{"formula": "InO8Zn6", "sg": "#225", "xc": "DFT (r2SCAN)", "density [g/cm³]": 5.028, "mean distance to the nearest neighbour [Å]": 1.993, "lattice constant a [Å]": 9.432, "mean distance from the Zn site to its 4 nearest neighbours [Å]": 1.972}
{"formula": "KN3 (potassium azide)", "sg": "#166", "xc": "rSCAN", "calculated band gap [eV]": 4.70}